{"formula": "ordered TaSe1.5S0.5", "sg": "P3m1", "xc": "LDA", "remark": "doubtful: it includes the strain energy of another functional's geometry", "formation energy referenced to the P-3m1 phases of TaSe2 and TaS2 [meV atom⁻¹]": 2.925}
{"formula": "ordered TaSe0.5S1.5", "sg": "P3m1", "xc": "SevenNet-l3i5 (machine-learned potential)", "remark": "doubtful: it includes the strain energy of another functional's geometry", "formation energy referenced to the P-3m1 phases of TaSe2 and TaS2 [meV atom⁻¹]": 1.168}